formula & space group & theory & remark & energy of mixing from HfPtS4 and SnPtS4 in the P2/m structure [meV/atom] \\
\hline
HfSnPt₂S₈ & C2/m & rev-vdW-DF2 & doubtful: it includes the strain energy of another functional's geometry & 24.96 \\